Computed values

Q: What does PBE+D3(BJ) give for HfZrS<sub>2</sub>Te<sub>2</sub> (#6)?
A: The mean Te–neighbor distance (3 nearest neighbors) is 2.896 Å.

Q: What does PBE+D3(BJ) give for MoReS<sub>2</sub>Te<sub>2</sub> (#8)?
A: The mean Te–neighbor distance (3 nearest neighbors) is 2.737 Å.